Formula & Case & Method & Remark & Result \\
\hline
bare (110) face of tungsten & reaction [C4H9S]* + Mo(MeCp)(CO)2(NO) → MeCp* + [C4H9S]Mo(CO)2(NO) (Mo(MeCp)(CO)2(NO) = dicarbonyl(methylcyclopentadienyl)(nitrosyl)molybdenum) at a full inhibitor layer of butanethiol (bound by BuSH → C4H9S* + ½ H2; 6.1 per nm²), less one molecule per cell,, supercell area 1.48 nm², p_gas = 10 Pa & transition-state theory on r2SCAN+rVV10 & not checked against measurements; from a constrained structure, not a true saddle; the reference layer relaxed to a lower form; with estimated vibrations & log10 of the prefactor of the reaction from the adsorbed state in s⁻¹ (250 °C) 8.9; log10 of the rate constant of the reaction from the adsorbed state in s⁻¹ (250 °C) -18.7 \\
amorphous SiO2 with 4.1 OH/nm² & SiH2I2 adsorbed on a full inhibitor layer of (dimethylamino)trimethylsilane (bound by SiMe3(NMe2) + H* → SiC3H9* + C2H7N; 2.8 per nm²), in-plane cell area 1.45 nm² & r2SCAN+rVV10 & one patch of a glass that a learned potential made; the slab has a lower form & shortest distance from the molecule's Si to an inhibitor's H 3.02 Å; height of the precursor's Si above the undisturbed layer's top heavy atom 0.7 Å; net Bader charge of the adsorbed molecule 0.03 e \\
wurtzite CoO(0001) with 5.7 bridging OH per nm² (a model of cobalt's native oxide) & reaction O-H* + HfCl4 → O-HfCl3* + HCl at a full inhibitor layer of (dimethylamino)trimethylsilane (bound by SiMe3(NMe2) + H* → SiC3H9* + C2H7N; 2.8 per nm²), less one molecule per cell,, 1.40 nm² cell, gas at 10 Pa & transition-state theory on r2SCAN+rVV10 & not checked against measurements; from a constrained structure, not a true saddle; the products lie above the transition state; with estimated vibrations & log10 of the net rate per site in s⁻¹, ignoring competing reactions (150 °C) -1.5; log10 of the net rate per site in s⁻¹, ignoring competing reactions (250 °C) 1.8; log10 of the net rate per site in s⁻¹, ignoring competing reactions (350 °C) 3.8 \\
amorphous HfO2 with 6.7 OH per nm², carrying the product of O-H* + Ru(PhEt)(Et-chd) → O-Ru(PhEt)(Et-chd·H)* & reaction Ru(PhEt)(Et-chd·H)* + H2 → RuH(PhEt)(Et-chd·H)* + H* (with that H on an atom that held the fragment), 1.19 nm² cell & optB88-vdW//r2SCAN+rVV10 & not checked against measurements; a lower path may exist; one patch of a glass that a learned potential made; the precursor's own reaction is doubtful & activation barrier (from the adsorbed state) 1.34 eV; transition-state energy (relative to the separated reactants) 1.15 eV \\
amorphous Al2O3 with 7.2 OH per nm², carrying the product of Ru(chd)(CO)3 → Ru(chd)(CO)2* + CO & H2 adsorbed, 1.11 nm² cell, gas at 10 Pa & transition-state theory on optB88-vdW//r2SCAN+rVV10 & not checked against measurements; one patch of a glass that a learned potential made; the slab has a lower form & log10 of the equilibrium fractional coverage by the intact molecule, ignoring reactions (250 °C) -7.7 \\
hydroxylated rutile SnO2(110), with 4.7 terminal OH and 4.7 bridging OH per nm² & HfCl4 adsorbed, 1.29 nm² cell & transition-state theory on optB88-vdW//r2SCAN+rVV10 & not checked against measurements; sensitive to the slab's thickness & Arrhenius activation energy of molecular desorption (250 °C) 1.57 eV; log10 of the rate constant of molecular desorption in s⁻¹ (150 °C) -2.0; log10 of the rate constant of molecular desorption in s⁻¹ (250 °C) 1.6; log10 of the rate constant of molecular desorption in s⁻¹ (350 °C) 4.0; log10 of the rate constant of molecular desorption in s⁻¹ (450 °C) 5.7 \\
bare (0001) face of ruthenium & reaction [C3H4F3S]* + HfCl4 → Cl* + [C3H4F3S]HfCl3 at a full inhibitor layer of CF3C2H4SH (bound by CF3C2H4SH → C3H4SF3* + ½ H2; 5.7 per nm²), supercell area 1.57 nm², p_gas = 10 Pa & transition-state theory on optB88-vdW//r2SCAN+rVV10 & not checked against measurements; an inhibitor lifts off the surface, over an unknown barrier; from a constrained structure, not a true saddle; includes a rearrangement of the surface; the top may be a constrained point on the way into the layer; with estimated vibrations & Arrhenius activation energy of the reaction from the adsorbed state (250 °C) 2.43 eV; log10 of the rate constant of the reaction from the adsorbed state in s⁻¹ (250 °C) -11.1; log10 of the reaction probability per collision (250 °C) -24.5 \\
bare (111) face of platinum & bis(acetylacetonato)dioxomolybdenum adsorbed, in-plane cell area 1.67 nm² & transition-state theory on rev-vdW-DF2//r2SCAN+rVV10 & this method missed its lab check on desorption; its electronic state is in doubt & Arrhenius activation energy of molecular desorption (250 °C) 1.79 eV; log10 of the rate constant of molecular desorption in s⁻¹ (150 °C) 2.5; log10 of the rate constant of molecular desorption in s⁻¹ (250 °C) 6.6; log10 of the rate constant of molecular desorption in s⁻¹ (350 °C) 9.3; log10 of the rate constant of molecular desorption in s⁻¹ (450 °C) 11.3 \\
bare (110) face of copper & MoO2Cl2 adsorbed, in-plane cell area 1.08 nm² & r2SCAN+rVV10 & a structure isn't fully relaxed & change in the cell's dipole moment on adsorption (positive if its positive end points outward) -0.36 e Å; change in work function on adsorption 0.53 eV; zero-point correction to the adsorption energy 0.00 eV; harmonic entropy of adsorption (250 °C, 1 bar) -184 J/(mol K) \\
Si(100)-(2×1), with one NH2 and one H on each dimer, and every NH2 on the same side of the row & MoCl5 adsorbed, 1.18 nm² cell & r2SCAN+rVV10 & not checked against measurements; includes a rearrangement of the surface; the adsorbed molecule has a nearly broken bond & molecular adsorption energy (negative if bound) -2.34 eV \\
bare Pnma-NiSi(010) (b < a, c) & tricarbonyl(2,3-dimethylbutadiene)ruthenium adsorbed, in-plane cell area 1.13 nm² & rev-vdW-DF2//r2SCAN+rVV10 & not checked against measurements; a lower, reacted state exists; includes a rearrangement of the surface; the slab has a lower form & molecular adsorption energy (negative if bound) -1.77 eV \\
amorphous Si3N4 with 4.3 NH2 and 4.3 NH per nm², carrying the product of N-H* + Ru(acac)2(CO)2 → N-Ru(acac)(CO)2* + Hacac & H2 adsorbed, supercell area 2.33 nm², p_gas = 10 Pa & transition-state theory on rev-vdW-DF2//r2SCAN+rVV10 & not checked against measurements; one patch of a glass that a learned potential made; the precursor's own reaction is doubtful; the slab has a lower form & log10 of the equilibrium fractional coverage by the intact molecule, ignoring reactions (250 °C) -8.1 \\
amorphous WO3 with 4.1 OH per nm² (a model of tungsten's native oxide), carrying the product of O-H* + MoO2Br2 → O-MoO2Br* + HBr & reaction MoO2Br* + H2 → (MoO2Br·H2)* (with its H-H bond parted), 1.46 nm² cell & HSE06-D3(BJ)//r2SCAN+rVV10 & not checked against measurements; one patch of a glass that a learned potential made; the path was followed in a higher electronic state & reaction energy (from the separated reactants to the adsorbed products) -0.62 eV \\
model native oxide of Mo: a-MoO3, 4.1 OH nm⁻² & reaction O-H* + Ru(EtCp)2 → O-Ru(EtCp)* + EtCpH (Ru(EtCp)2 = bis(ethylcyclopentadienyl)ruthenium) at a full inhibitor layer of bis(dimethylamino)dimethylsilane (bound by SiMe2(NMe2)2 + H* → SiC4H12N* + C2H7N; 2.0 per nm²), less one molecule per cell,, in-plane cell area 1.46 nm² & rev-vdW-DF2//r2SCAN+rVV10 & not checked against measurements; from a constrained structure, not a true saddle; one patch of a glass that a learned potential made & transition-state energy (relative to the separated reactants) 0.93 eV; shift of the transition-state energy by the inhibitor (inhibited less uninhibited surface, each at its best site) 0.91 eV \\
bare cubic-phase TaN(100) with a distortion & reaction [C5H4N]* + MoO2Cl2 → Cl* + [C5H4N]MoO2Cl* at a full inhibitor layer of pyridine (bound by pyridine → C5H4N* + ½ H2; 5.2 per nm²), supercell area 1.54 nm², p_gas = 10 Pa & transition-state theory on r2SCAN+rVV10 & not checked against measurements; a higher saddle may lie on the way; from a constrained structure, not a true saddle; the adsorbed precursor is ionized, so this holds only at about one per cell; the ideal slab's distortion is peculiar to this cell; the product can fall back, so it assumes a further step that takes 1 s; the reference layer relaxed to a lower form; the top is only an upper limit; the top may be a constrained point on the way into the layer; with estimated vibrations & log10 of the net rate per site in s⁻¹, ignoring competing reactions (250 °C) -29.3; log10 of the net rate per site in s⁻¹, ignoring competing reactions (400 °C) -26.1; log10 of the net rate per site in s⁻¹, ignoring competing reactions (550 °C) -24.1 \\
Si0.5Ge0.5(100)-(2×1) with the dangling bond of each dimer atom saturated by one Cl & reaction Cl* + PH2(tBu) → PH(tBu)* + HCl (PH2(tBu) = (tert-butyl)phosphine), in-plane cell area 1.22 nm² & rev-vdW-DF2//r2SCAN+rVV10 & r2SCAN+rVV10 missed its lab check on barriers; a lower, reacted state exists; one random arrangement of the alloy & activation barrier (from the adsorbed state) 0.74 eV \\